First-principles data

crystal  system  theory  remark  log10 of the uptake rate ratio of Mo(110) to HfO2 at 250 °C  log10 of the uptake rate ratio of Mo(110) to HfO2 at 400 °C
bare Mo(110) vs. a-HfO2 (6.7 OH/nm²)  initial uptake of MoOCl4 with no inhibitor, precursor pressure at the surface 10 Pa  transition-state theory on rev-vdW-DF2//r2SCAN+rVV10 (no better than guessing on published processes)  this method missed its lab check on sticking probabilities; first steps on ideal surfaces, not a film's selectivity; one patch of a glass that a learned potential made; this approach missed its lab check on selectivity; uptake on HfO2 may be too low; uptake on Mo(110) may be too high  3.0  3.4